Calculated properties

- Sn2GeSiO8 (space group Cmm2, #35), (010) biaxial strain, ε = +1.5%: rigid-ion Morse (force field) lowest optical phonon frequency at Γ (imaginary shown as negative) 126.7 1/cm